{"formula": "orthorhombic LiSrAs", "sg": "Pnma", "xc": "AFQMC on cohesion (against r2SCAN)", "cohesive energy correction ΔE_coh from AFQMC [eV/atom]": -0.05}
{"formula": "NaCaP", "sg": "F-43m", "xc": "AFQMC on cohesion (against r2SCAN)", "cohesive energy correction ΔE_coh from AFQMC [eV/atom]": -0.09}
{"formula": "rhombohedral ordered Ga0.5Al0.5Sb", "sg": "R3m", "xc": "AFQMC on cohesion (against r2SCAN+rVV10)", "cohesive energy correction ΔE_coh from AFQMC [eV/atom]": 0.00}
{"formula": "cubic LiZnN", "sg": "F-43m", "xc": "AFQMC on cohesion (against r2SCAN)", "cohesive energy correction ΔE_coh from AFQMC [eV/atom]": 0.01}
{"formula": "cubic ordered Sr0.75Ca0.25O", "sg": "Pm-3m", "xc": "AFQMC on cohesion (against r2SCAN)", "cohesive energy correction ΔE_coh from AFQMC [eV/atom]": -0.08}
{"formula": "GaSiAs", "sg": "Imm2", "xc": "AFQMC on cohesion (against r2SCAN+rVV10)", "cohesive energy correction ΔE_coh from AFQMC [eV/atom]": -0.09}
{"formula": "monoclinic ordered Ga0.25Al0.75N", "sg": "Pm", "xc": "AFQMC on cohesion (against r2SCAN)", "cohesive energy correction ΔE_coh from AFQMC [eV/atom]": 0.06}
{"formula": "YBi(BO3)2", "sg": "R-3", "xc": "AFQMC on cohesion (against r2SCAN)", "cohesive energy correction ΔE_coh from AFQMC [eV/atom]": -0.01}